DFT results

ωB97X-D3(BJ) run on intermediate of the gas-phase ligand exchange RhCp(CO)2 + Al(CH3)3 → Rh(CH3)(CO)2 + Al(CH3)2Cp, singlet state, off-pathway, with both old and new bonds present finished: entropy at 298 K and 1 bar relative to the separated reactants = -197.2 J/(mol K), Rh-Al distance (additional bond between the two reactants) = 2.68 Å, Rh-Al Mayer bond order (additional bond between the two reactants) = 0.21, total Hirshfeld charge on the first reactant's atoms = 0.15 e